We ran GGA-PBE on a (001)-oriented film of TiSi2 (≈8-Å-thick layer) and found that its work function is 3.71 eV. When B2 CoFe(110) (slab thickness = 11.9 Å) is calculated with GGA-PBE, the work function is 4.57 eV. We ran PBEsol+SOC on Re2C(10-10) [P6_3/mmc] (slab thickness = 7.4 Å) and found that its work function is 5.12 eV. We ran r²SCAN on RuNiGe2(010) [Pmc2_1] (slab thickness = 18.5 Å) and found that its work function is 4.30 eV. When CrB-type NbB(001) [Cmcm] (slab thickness = 4.8 Å) is calculated with GGA-PBEsol, the work function is 3.75 eV. When NbB (Cmcm) is measured, the work function is 3.58 eV (extrapolated to 0 K from linear high-temperature dependence). When Hf2Au(001) [I4/mmm] (slab thickness = 11.5 Å) is calculated with GGA-PBEsol, the work function is 4.12 eV. We ran PW91 on Co2GeSi(100) [P2_1] (slab thickness = 13.6 Å) and found that its work function is 4.41 eV. We ran GGA-PBEsol on a 2D form of MoWReS5Se (remark: doubtful) and found that its work function is 4.12 eV. When rock salt AlAs(110) (slab thickness = 13.0 Å) is calculated with optB88-vdW, the work function is 4.71 eV. When Si3C(11-20) [R3m] (slab thickness = 4.9 Å) is calculated with GGA-PBEsol, the work function is 5.10 eV. We ran rev-vdW-DF2 on a neutral bismuth-on-tellurium antisite (site 7 of 9) in a sheet of Bi5SbTe9 (calculated in a cell of 30 atoms) (remark: doubtful) and found that its work function is 5.37 eV. We ran GGA-PBE on GaAlN2(11-20) [R-3m] (slab thickness = 7.4 Å) and found that its work function is 4.61 eV. When Pd2Si(10-10) [P-62m] (slab thickness = 22.6 Å) is calculated with GGA-PBE, the work function is 4.68 eV. Experiment gives Pd2Si (P-62m) a work function of 5.1 eV. When W2AlN(10-10) [P6_3/mmc] (slab thickness = 7.4 Å) is calculated with GGA-PBE, the work function is 4.13 eV. We ran PBE+rVV10L on hexagonal WN(11-20) [P-6m2] (slab thickness = 14.3 Å) and found that its work function is 4.59 eV. In experiments on WN (phase not stated), the work function is 5 eV (capacitor top electrode material). When Al2Cu(001) [Immm] (slab thickness = 8.3 Å) is calculated with RPBE, the work function is 4.03 eV. When Si2GeSn(010) [Cm] (slab thickness = 5.1 Å) is calculated with GGA-PBEsol, the work function is 4.21 eV. We ran GGA-PBEsol on ZrTiN2(11-20) [P-6m2] (slab thickness = 6.1 Å) and found that its work function is 3.58 eV. When a (110)-oriented film of MnCoAl2 (≈8-Å-thick layer) is calculated with optB86b-vdW, the work function is 4.85 eV. We ran GGA-PBE on a (001)-oriented film of Au (thickness ≈ 12 Å, In substituted for the outermost Au) and found that its work function is 4.30 eV. We ran r2SCAN+SOC on La2Al2I(11-20) [P6_3/mmc] (slab thickness = 4.4 Å) and found that its work function is 3.24 eV. We ran r²SCAN on a 2D form of LaGaTe3 [P3m1] (1L) (remark: doubtful) and found that its work function is 4.73 eV. When VCoSi(100) [Pnma] (slab thickness = 8.8 Å) is calculated with GGA-PBEsol, the work function is 4.92 eV. When the (101) surface of CuO [P42/mmc] (10.2 Å film) is calculated with r²SCAN, the work function is 5.41 eV. Measurements on CuO (C2/c) find a work function of 5.34 eV (photoelectric threshold of semiconductor, surface possibly not fully clean).